Simulation summary

Calculations on a Zn atom (bonded to 4 O; 2.43 Å from the defect) at interstitial H (charge -1; as a hydroxyl; nearest metals Zn at 2.4 Å, Ga at 2.6 Å, In at 2.6 Å, In at 2.9 Å and Zn at 3.2 Å) in glassy InGaZnO$_{4}$ with LAK on r²SCAN geometries (remark: such values missed their lab check; a learned potential made the glass; it may ionize in a larger cell; metals trap two of the electrons, and in HSE06 such forms are almost never as stable as charge +1; includes a lasting rearrangement of the glass) yield a nuclear quadrupole coupling constant C_Q of ⁶⁷Zn of -22.8 MHz.